DFT results

Si dangling bond (backed by two Ge and one Si) with As in place of the Si near the interface of HfO2/SiO2 on Si0.75Ge0.25(001) strained to Si, Si0.75Ge0.25 side of interface 4, the lower (001) face of Si0.75Ge0.25 against SiO2, 0.6 Å in
functional: HSE06
remark: one site in one model; not checked against measurements
passivation reaction energy (negative if exothermic) exchanging atoms with grey As and Si (Fermi level at mid-gap of Si0.75Ge0.25): -1.52 eV